1. Ag3VS4 (space group Pmn21): r2SCAN maximum longitudinal piezoelectric stress coefficient 0.36 C/m², maximum longitudinal piezoelectric strain coefficient 13.7 pC/N, maximum piezoelectric strain constant in shear 22.2 pC/N, absolute value of the hydrostatic piezoelectric charge coefficient 4.7 pC/N, largest longitudinal piezoelectric voltage constant 102 mV m/N, max. coupling kt² 1.0 %
2. CdSb2 (space group Pna21): r2SCAN+rVV10 and r2SCAN maximum longitudinal piezoelectric stress coefficient 0.07 C/m², maximum longitudinal piezoelectric strain coefficient 2.8 pC/N, maximum piezoelectric strain constant in shear 5.3 pC/N, absolute value of the hydrostatic piezoelectric charge coefficient 0.7 pC/N, largest longitudinal piezoelectric voltage constant 23.6 mV m/N, max. coupling kt² 0.1 %
3. SrLaFeRuO6 (space group Pc): r2SCAN+U and HSE06 maximum longitudinal piezoelectric stress coefficient 0.41 C/m², maximum longitudinal piezoelectric strain coefficient 1.9 pC/N, maximum piezoelectric strain constant in shear 2.8 pC/N, absolute value of the hydrostatic piezoelectric charge coefficient 1.3 pC/N, largest longitudinal piezoelectric voltage constant 7.6 mV m/N, max. coupling kt² 0.2 %
4. TlIO3 (space group R3m): r2SCAN maximum longitudinal piezoelectric stress coefficient 1.73 C/m², maximum longitudinal piezoelectric strain coefficient 58.3 pC/N, maximum piezoelectric strain constant in shear 86.0 pC/N, absolute value of the hydrostatic piezoelectric charge coefficient 46.6 pC/N, largest longitudinal piezoelectric voltage constant 309 mV m/N, max. coupling kt² 42.7 %
5. YNbRh2Bi2 (space group Pmn21): r2SCAN maximum longitudinal piezoelectric stress coefficient 0.65 C/m², maximum longitudinal piezoelectric strain coefficient 5.7 pC/N, maximum piezoelectric strain constant in shear 9.8 pC/N, absolute value of the hydrostatic piezoelectric charge coefficient 1.6 pC/N, largest longitudinal piezoelectric voltage constant 24.5 mV m/N, max. coupling kt² 1.0 %
6. trigonal LiNbO3: r2SCAN maximum longitudinal piezoelectric stress coefficient 4.77 C/m², maximum longitudinal piezoelectric strain coefficient 42.6 pC/N, maximum piezoelectric strain constant in shear 85.0 pC/N, absolute value of the hydrostatic piezoelectric charge coefficient 6.7 pC/N, largest longitudinal piezoelectric voltage constant 75.3 mV m/N, max. coupling kt² 28.5 %
7. Ca5TiN4F2 (space group Amm2): r2SCAN maximum longitudinal piezoelectric stress coefficient 1.03 C/m², maximum longitudinal piezoelectric strain coefficient 24.8 pC/N, maximum piezoelectric strain constant in shear 56.7 pC/N, absolute value of the hydrostatic piezoelectric charge coefficient 0.4 pC/N, largest longitudinal piezoelectric voltage constant 167 mV m/N, max. coupling kt² 8.1 %
8. TlV3O6(SeO3)2 (space group P63): r2SCAN maximum longitudinal piezoelectric stress coefficient 0.24 C/m², maximum longitudinal piezoelectric strain coefficient 6.7 pC/N, maximum piezoelectric strain constant in shear 5.0 pC/N, absolute value of the hydrostatic piezoelectric charge coefficient 7.9 pC/N, largest longitudinal piezoelectric voltage constant 84.2 mV m/N, maximum thickness-shear-mode (TSM) coupling coefficient k² 0.6 %
9. ZrAuIn (space group F-43m): r2SCAN maximum longitudinal piezoelectric stress coefficient 0.29 C/m², maximum longitudinal piezoelectric strain coefficient 2.2 pC/N, maximum piezoelectric strain constant in shear 3.9 pC/N, absolute value of the hydrostatic piezoelectric charge coefficient 0.0 pC/N, largest longitudinal piezoelectric voltage constant 10.7 mV m/N, max. coupling kt² 0.2 %
10. Ca2InGaS5 (space group Cmc21): r2SCAN maximum longitudinal piezoelectric stress coefficient 0.61 C/m², absolute value of the hydrostatic piezoelectric charge coefficient 11.3 pC/N, max. coupling kt² 2.7 %, largest effective e_31 of a substrate-clamped film 0.62 C/m²
11. La6FeSn2S14 (space group P3): r2SCAN and HSE06 maximum longitudinal piezoelectric stress coefficient 1.33 C/m², maximum longitudinal piezoelectric strain coefficient 49.1 pC/N, maximum piezoelectric strain constant in shear 55.2 pC/N, absolute value of the hydrostatic piezoelectric charge coefficient 6.7 pC/N, largest longitudinal piezoelectric voltage constant 166 mV m/N, max. coupling kt² 11.1 %
12. BaAl2Te4 (space group I422): r2SCAN+rVV10 and r2SCAN maximum longitudinal piezoelectric stress coefficient 0.00 C/m², maximum longitudinal piezoelectric strain coefficient 0.0 pC/N, maximum piezoelectric strain constant in shear 4.3 pC/N, absolute value of the hydrostatic piezoelectric charge coefficient 0.0 pC/N, largest longitudinal piezoelectric voltage constant 0.0 mV m/N, max. coupling kt² 0.0 %
13. SrLaGaO4 (space group I4mm): r2SCAN maximum longitudinal piezoelectric stress coefficient 1.59 C/m², maximum longitudinal piezoelectric strain coefficient 11.5 pC/N, maximum piezoelectric strain constant in shear 14.1 pC/N, absolute value of the hydrostatic piezoelectric charge coefficient 1.0 pC/N, largest longitudinal piezoelectric voltage constant 55.7 mV m/N, max. coupling kt² 5.2 %
14. HgAsP (space group P3m1): r2SCAN+rVV10 and r2SCAN maximum longitudinal piezoelectric stress coefficient 0.13 C/m², absolute value of the hydrostatic piezoelectric charge coefficient 3.2 pC/N, largest longitudinal piezoelectric voltage constant 81.7 mV m/N, max. coupling kt² 0.6 %, maximum thickness-shear-mode (TSM) coupling coefficient k² 0.9 %, largest effective e_31 of a substrate-clamped film 0.16 C/m²
15. Bi2Se2S (space group R3m): r2SCAN+rVV10 and r2SCAN maximum longitudinal piezoelectric stress coefficient 0.34 C/m², maximum longitudinal piezoelectric strain coefficient 10.7 pC/N, maximum piezoelectric strain constant in shear 20.2 pC/N, absolute value of the hydrostatic piezoelectric charge coefficient 6.0 pC/N, largest longitudinal piezoelectric voltage constant 53.9 mV m/N, max. coupling kt² 1.1 %
16. GeSbF5 (space group P1): r2SCAN+rVV10 and r2SCAN maximum longitudinal piezoelectric stress coefficient 1.23 C/m², maximum longitudinal piezoelectric strain coefficient 48.2 pC/N, maximum piezoelectric strain constant in shear 99.5 pC/N, absolute value of the hydrostatic piezoelectric charge coefficient 36.9 pC/N, largest longitudinal piezoelectric voltage constant 413 mV m/N, max. coupling kt² 44.2 %
17. SrZrSi3O9 (space group P-6c2): r2SCAN maximum longitudinal piezoelectric stress coefficient 0.08 C/m², maximum longitudinal piezoelectric strain coefficient 0.8 pC/N, maximum piezoelectric strain constant in shear 1.5 pC/N, absolute value of the hydrostatic piezoelectric charge coefficient 0.0 pC/N, largest longitudinal piezoelectric voltage constant 10.2 mV m/N, max. coupling kt² 0.0 %
18. Zn2V3O8 (space group P1): r2SCAN+U and HSE06 maximum longitudinal piezoelectric stress coefficient 2.62 C/m², maximum longitudinal piezoelectric strain coefficient 11.9 pC/N, maximum piezoelectric strain constant in shear 13.3 pC/N, absolute value of the hydrostatic piezoelectric charge coefficient 7.4 pC/N, largest longitudinal piezoelectric voltage constant 32.0 mV m/N, max. coupling kt² 6.4 %
19. Ca3(BH4)3(BO3) (space group Cmc21): r2SCAN maximum longitudinal piezoelectric stress coefficient 0.16 C/m², maximum longitudinal piezoelectric strain coefficient 3.4 pC/N, maximum piezoelectric strain constant in shear 7.4 pC/N, absolute value of the hydrostatic piezoelectric charge coefficient 1.1 pC/N, largest longitudinal piezoelectric voltage constant 47.1 mV m/N, max. coupling kt² 0.5 %
20. YBiSe3 (space group R3m): r2SCAN+rVV10 and r2SCAN maximum longitudinal piezoelectric stress coefficient 0.84 C/m², maximum longitudinal piezoelectric strain coefficient 12.5 pC/N, maximum piezoelectric strain constant in shear 20.8 pC/N, absolute value of the hydrostatic piezoelectric charge coefficient 16.3 pC/N, largest longitudinal piezoelectric voltage constant 124 mV m/N, max. coupling kt² 8.5 %
21. Ca2NiMnO6 (space group P312): r2SCAN+U and HSE06 maximum longitudinal piezoelectric stress coefficient 0.01 C/m², maximum longitudinal piezoelectric strain coefficient 0.1 pC/N, maximum piezoelectric strain constant in shear 3.8 pC/N, absolute value of the hydrostatic piezoelectric charge coefficient 0.0 pC/N, largest longitudinal piezoelectric voltage constant 1.8 mV m/N, max. coupling kt² 0.0 %
22. NiIrSbO6 (space group P42nm): r2SCAN+U and HSE06 maximum longitudinal piezoelectric stress coefficient 0.14 C/m², maximum longitudinal piezoelectric strain coefficient 0.6 pC/N, maximum piezoelectric strain constant in shear 1.4 pC/N, absolute value of the hydrostatic piezoelectric charge coefficient 0.0 pC/N, largest longitudinal piezoelectric voltage constant 4.3 mV m/N, max. coupling kt² 0.0 %
23. BaAl4O7 (space group Pmn21): r2SCAN maximum longitudinal piezoelectric stress coefficient 1.80 C/m², maximum longitudinal piezoelectric strain coefficient 16.4 pC/N, maximum piezoelectric strain constant in shear 12.0 pC/N, absolute value of the hydrostatic piezoelectric charge coefficient 18.0 pC/N, largest longitudinal piezoelectric voltage constant 137 mV m/N, max. coupling kt² 24.9 %
24. Ag2MgSnS4 (space group P-42m): r2SCAN maximum longitudinal piezoelectric stress coefficient 0.32 C/m², maximum longitudinal piezoelectric strain coefficient 7.4 pC/N, maximum piezoelectric strain constant in shear 13.3 pC/N, absolute value of the hydrostatic piezoelectric charge coefficient 0.0 pC/N, largest longitudinal piezoelectric voltage constant 94.8 mV m/N, max. coupling kt² 1.6 %
25. WOCl4 (space group I4): r2SCAN+rVV10 and r2SCAN maximum longitudinal piezoelectric stress coefficient 1.53 C/m², maximum longitudinal piezoelectric strain coefficient 21.5 pC/N, maximum piezoelectric strain constant in shear 20.6 pC/N, absolute value of the hydrostatic piezoelectric charge coefficient 9.6 pC/N, largest longitudinal piezoelectric voltage constant 264 mV m/N, max. coupling kt² 38.9 %
26. AgPd(BF4)F2 (space group P1): r2SCAN maximum longitudinal piezoelectric stress coefficient 0.33 C/m², absolute value of the hydrostatic piezoelectric charge coefficient 8.2 pC/N, largest longitudinal piezoelectric voltage constant 484 mV m/N, max. coupling kt² 4.9 %, largest effective e_31 of a substrate-clamped film 0.60 C/m², energy-harvesting figure of merit FOM_max 6.2 GPa
27. NH3 (space group P213): r2SCAN+rVV10 and r2SCAN maximum longitudinal piezoelectric stress coefficient 0.21 C/m², maximum longitudinal piezoelectric strain coefficient 11.0 pC/N, maximum piezoelectric strain constant in shear 19.0 pC/N, absolute value of the hydrostatic piezoelectric charge coefficient 0.0 pC/N, largest longitudinal piezoelectric voltage constant 327 mV m/N, max. coupling kt² 6.2 %
28. LaHfSbO6 (space group P312): r2SCAN maximum longitudinal piezoelectric stress coefficient 0.14 C/m², maximum longitudinal piezoelectric strain coefficient 1.5 pC/N, maximum piezoelectric strain constant in shear 3.7 pC/N, absolute value of the hydrostatic piezoelectric charge coefficient 0.0 pC/N, largest longitudinal piezoelectric voltage constant 9.8 mV m/N, max. coupling kt² 0.1 %
29. AlN (space group R3m): r2SCAN maximum longitudinal piezoelectric stress coefficient 0.90 C/m², maximum longitudinal piezoelectric strain coefficient 2.5 pC/N, maximum piezoelectric strain constant in shear 3.4 pC/N, absolute value of the hydrostatic piezoelectric charge coefficient 0.2 pC/N, largest longitudinal piezoelectric voltage constant 32.0 mV m/N, max. coupling kt² 2.4 %
30. Ba2Y3Si2O8F5 (space group Pba2): r2SCAN maximum longitudinal piezoelectric stress coefficient 0.61 C/m², maximum longitudinal piezoelectric strain coefficient 8.7 pC/N, maximum piezoelectric strain constant in shear 9.5 pC/N, absolute value of the hydrostatic piezoelectric charge coefficient 3.2 pC/N, largest longitudinal piezoelectric voltage constant 99.2 mV m/N, max. coupling kt² 3.8 %
31. C2H6KN4O4P (space group Fdd2): r2SCAN+rVV10 and r2SCAN maximum longitudinal piezoelectric stress coefficient 0.11 C/m², maximum longitudinal piezoelectric strain coefficient 4.4 pC/N, maximum piezoelectric strain constant in shear 6.5 pC/N, absolute value of the hydrostatic piezoelectric charge coefficient 2.0 pC/N, largest longitudinal piezoelectric voltage constant 104 mV m/N, max. coupling kt² 0.6 %
32. GaCrMoO6 (space group P42nm): r2SCAN+U and HSE06 maximum longitudinal piezoelectric stress coefficient 0.52 C/m², maximum longitudinal piezoelectric strain coefficient 2.0 pC/N, maximum piezoelectric strain constant in shear 4.7 pC/N, absolute value of the hydrostatic piezoelectric charge coefficient 1.1 pC/N, largest longitudinal piezoelectric voltage constant 8.5 mV m/N, max. coupling kt² 0.4 %